r²SCAN run on SmNiSi2 [Cmcm, No. 63] finished: permittivity at 633 nm (ε1) = 3.2, permittivity at 633 nm (ε2) = 18
r²SCAN run on CaZn2Al5 [Immm] finished: permittivity at 633 nm (ε1) = 3.2, permittivity at 633 nm (ε2) = 44